{"formula": "alpha-strontium metasilicate", "xc": "Boltzmann equation in the hybrid HSE06", "proportion of lattice thermal conductivity due to interband phonon tunnelling at 300 K (Boltzmann transport, HSE06) [%]": 15.06, "HSE06 Boltzmann-transport lattice thermal conductivity anisotropy (highest/lowest direction) at 300 K": 1.40, "HSE06-BTE phonon thermal conductivity at 300 K, minimised over all directions [W/(m·K)]": 2.07, "mean phonon Γ/ω (HSE06, 300 K) [%]": 2.8, "HSE06-BTE ⟨κ_l⟩ at 300 K [W/(m·K)]": 2.37}
{"formula": "monoclinic LiNi3O4", "sg": "#12", "xc": "Boltzmann equation in the hybrid HSE06", "proportion of lattice thermal conductivity due to interband phonon tunnelling at 300 K (Boltzmann transport, HSE06) [%]": 7.13, "avg. phonon linewidth/frequency (300 K, BTE, HSE06) [%]": 2.19}
{"formula": "chalcopyrite BeSnP2", "xc": "Boltzmann equation in the hybrid HSE06", "proportion of lattice thermal conductivity due to interband phonon tunnelling at 300 K (Boltzmann transport, HSE06) [%]": 0.00, "HSE06 Boltzmann-transport lattice thermal conductivity anisotropy (highest/lowest direction) at 300 K": 1.10, "HSE06-BTE phonon thermal conductivity at 300 K, minimised over all directions [W/(m·K)]": 35.73, "avg. phonon linewidth/frequency (300 K, BTE, HSE06) [%]": 0.30, "average lattice thermal conductivity at 300 K (HSE06) [W/(m·K)]": 38.2}
{"formula": "rhombohedral AuCrSe2", "sg": "#166", "xc": "Boltzmann equation in the hybrid HSE06", "proportion of lattice thermal conductivity due to interband phonon tunnelling at 300 K (Boltzmann transport, HSE06) [%]": 0.38, "avg. phonon linewidth/frequency (300 K, BTE, HSE06) [%]": 0.82}